Calculated properties

compound, case, method, remark, result
O-vacancy center plus extra F in the near-interface region of the GeO2/Ge(001) structure, "a-GeO2 side of interface 1, d = 0.4 Å", HISS, one site in one model; the same calculation in HSE06 missed its lab check, thermodynamic transition level ε(+1/-1) relative to the Ge valence band maximum 0.81 eV
Si vacancy near the interface of coherently strained Ge on Si(001), "7.5 Å into Si from interface 1, 4-fold Si-coordinated site", HSE06, one site in one model; one charge is only metastable; this method missed its lab check, "thermodynamic transition level ε(0/-1) relative to the Ge valence band maximum -0.21 eV; trap level depth E_c − E_t for the 0/-1 transition, relative to E_c of germanium 0.66 eV; thermodynamic transition level ε(0/-1) relative to the Si valence band maximum 0.75 eV; trap level depth E_c − E_t for the 0/-1 transition, relative to E_c of silicon 0.37 eV; thermodynamic transition level ε(-1/-2) relative to the Ge valence band maximum -0.10 eV; trap level depth E_c − E_t for the -1/-2 transition, relative to E_c of germanium 0.55 eV"
an O vacancy near the interface of SiO2 on Ge(001), "5.3 Å into the amorphous SiO2 from interface 2, at a site bonded to 2 Si", TASK, one site in one model; one charge is only metastable; the same calculation in HSE06 missed its lab check, thermodynamic transition level ε(+2/+1) relative to the Ge valence band maximum -0.95 eV; thermodynamic transition level ε(+2/0) relative to the Ge valence band maximum -1.98 eV; thermodynamic transition level ε(+1/0) relative to the Ge valence band maximum -3.00 eV